Computed values

[r2SCAN+rVV10] HfZrNbTe6 in #8: ΔEf = -0.82 eV atom⁻¹
[PBEsol] Co (cobalt) in #225: net spin moment = 1.63 μ_B/atom [measured: saturation moment per atom = 1.7 μB (close-packed cubic)]
[PBE] ordered W0.5Mo0.5O3 in #26, 2D sheet, 1 layer thick: hole effective mass mh* harmonically averaged over directions = 1.192 m₀
[PBE+D3(BJ)] ZrSnS2Se2 in #6: electronic density of states near the Fermi level (within about 0.2 eV) = 0.170 states/eV per atom
[PBEsol] ordered Cd0.75Zn0.25S in #215, neutral Cd monovacancy (V_Cd), periodic cell with 32 atoms (remark: doubtful: the moment doesn't fit the electron count, so bands are partly filled on this k-mesh): M_tot per cell = 0.888 Bohr magnetons, highest spin magnetic moment among all atomic sites = 0.090 Bohr magnetons
[vdW-DF-C09] VNbS4 in #187, substitutional Co impurity at the vanadium site (Co_V), 1/4 substitution (remark: doubtful: it includes the strain energy of another functional's geometry): substitution energy E_sub = 1.81 eV
[PBEsol] ordered Sn0.5Si3.5GeC3 in #6, substitutional Sb impurity at the Si site (Sb_Si) (site 4 of 7), 1/14 substitution: unit-cell parameter a = 5.822 Å, lattice constant b = 3.201 Å, unit cell dimension c = 11.64 Å, doped-site bond distance d_avg, averaged over the 2 nearest neighbours = 2.229 Å, change in cell volume per atom = 2.137 %
[vdW-DF-cx] MgTaNbO6(100) in #113, 4.7 Å thick film: calculated Eg^dir = 3.069 eV
[PBEsol] TiW2(0001) in #164, 11.0 Å thick film: surface formation energy = 4.03 J m⁻²
[PBEsol] ordered YAl1.5In0.5N3 in #12: conduction-band effective mass = 0.40 m₀
[PBEsol] Fe2CoNi(110) in #47, 8.1 Å thick film: electronic density of states near the Fermi level (within about 0.2 eV) = 1.105 states/eV per atom, spin polarization near EF = -57.27 %, highest spin magnetic moment among all atomic sites = 2.721 Bohr magnetons
[PET-OMat-S (machine-learned potential)] B2 iron rhodium(110), 8.4 Å thick film: surface formation energy = 1.92 J m⁻²